Compound & System & Functional & Remark & Result \\
\hline
rearranged F-containing amorphous SiO2 after replacement of 2.1 O/nm² with 2 F each & reaction O(surface) + 2 HF(g) → 2 F(surface) + H2O(g), lateral cell area of 1.45 nm² & r²SCAN+rVV10 & not checked against measurements; one patch of a glass that a learned potential made & mean ΔE_rxn from zero up to this coverage -1.14 eV; average reaction energy from 1.4 per nm² to this coverage -0.93 eV \\
CCC(C)O adsorbed on the Mo (110) facet & - & RPBE//rev-vdW-DF2 & the same calculation in rev-vdW-DF2 missed its lab check & E_f [CH4(g)/H2O(g)/H2(g) reference] 5.99 eV \\
the gas-phase reaction NbBr5 + H2O → NbBr4(OH) + HBr & - & ωB97M(2)//PBE0-D3(BJ) & not checked against measurements; the barrier from the reactants' complex may be much higher & enthalpy of activation at 298 K (one step, relative to separated reactants) 21.9 kJ mol⁻¹ \\
amorphous In-Ga-Zn oxide (In:Ga:Zn = 1:1:2) & O atom (bonded to 4 Zn; 2.92 Å from the defect) at interstitial H (charge +1; as a hydroxyl; nearest metals Zn at 2.5 Å, Zn at 2.6 Å, In at 2.8 Å, Zn at 2.8 Å and Zn at 2.9 Å) & LAK on r²SCAN geometries & such values missed their lab check; a learned potential made the glass & C_Q (e²qQ/h) of ¹⁷O -0.82 MHz \\
a-Al2O3/a-In3GaZn2O8 interface with a nearby oxygen vacancy & 2.4 Å into the amorphous In3GaZn2O8 from interface 2, total charge +2, reaction: H in the O vacancy + H on a nearby anion → the vacancy + H2 & HSE06 & one path at one site in one model; not checked against measurements & Ea (forward) 1.12 eV; back-reaction barrier, Eb,rev 0.38 eV; ΔE = E_final − E_initial 0.74 eV \\
dissociation of adsorbed AlCl2I into adsorbed AlClI and Cl on the Al/Ni-terminated NiAl(110) surface & - & harmonic transition-state theory on r²SCAN+rVV10//rev-vdW-DF2 & the same calculation in rev-vdW-DF2 missed its lab check on barriers; a pose with a barely broken bond is lower & log10 of the forward rate constant in s⁻¹ at 200 °C 7.5; log10 of the forward rate constant in s⁻¹ at 300 °C 8.4; log10 of the forward rate constant in s⁻¹ at 400 °C 9.1 \\
an isolated pair of neutral P and Pt atoms & lowest electronic state found, spin-unrestricted & scalar-relativistic r²SCAN & - & S² expectation value at an internuclear distance of 1.2 Å 0.76; S² expectation value at an internuclear distance of 1.3 Å 0.76; S² expectation value at an internuclear distance of 1.4 Å 0.76; S² expectation value at an internuclear distance of 1.5 Å 0.76; S² expectation value at an internuclear distance of 1.6 Å 0.76; S² expectation value at an internuclear distance of 1.8 Å 0.76 \\
an O vacancy near the interface of amorphous SiO2 on amorphous InGaZnO4 & 1.2 Å into the amorphous InGaZnO4 from interface 2 & TASK & one site in one model; a metastable level in HSE06; the same calculation in HSE06 missed its lab check & E(+1/0) − EV, with EV of amorphous InGaZnO4 1.01 eV \\
gaseous W(CO)4(PH3)⁻ & doublet, anion of: tetracarbonyl(phosphine)tungsten & ωB97X-D3(BJ) & - & smallest tungsten–carbon internuclear separation (central atom to ligand) 1.941 Å; center-to-ligand d_max(W–C) 2.028 Å; W–P distance 2.423 Å; smallest angle subtended at tungsten by two bonded carbon atoms 90 °; largest carbon–tungsten–carbon bond angle 160 °; smallest angle subtended at tungsten by its carbon and phosphorus neighbours 88 ° \\
H-Ge(111) surface with each top Ge atom singly terminated & etch step (*Ge)3GeH + H2O(g) → (*Ge)3Ge(OH) + H2(g) (H2O replacing H), periodic slab with a lateral area of 1.25 nm² & HSE06-D3(BJ)//r²SCAN+rVV10 with a ωB97M-V cluster correction & r2SCAN+rVV10 missed its lab check on barriers & energy barrier from the adsorbed reactants to the transition state 1.96 eV; transition-state energy minus the sum of the isolated reactant energies 1.85 eV; reverse activation energy relative to the adsorbed products 1.85 eV; overall energy barrier (largest increase from any state to a subsequent one, including desorption) 1.96 eV \\
bare W(110) & reaction HfCp2Me2 → C12H15Hf* + H* (by C-H scission; HfCp2Me2 = bis(cyclopentadienyl)dimethylhafnium), 1.13 nm² cell & optB88-vdW//r²SCAN+rVV10 & r2SCAN+rVV10 missed its lab check on barriers; a higher saddle may lie on the way; a lower path may exist & transition-state level, with the zero of energy at the separated reactants -1.05 eV \\
sublimation Ga2(mmp)2Cl4(s) → Ga2(mmp)2Cl4(g) & P21/c molecular crystal with 2 formula units in the primitive unit cell & rev-vdW-DF2 & this method missed its lab check on differences between like compounds & ZPE correction to the sublimation energy -4.0 kJ mol⁻¹ \\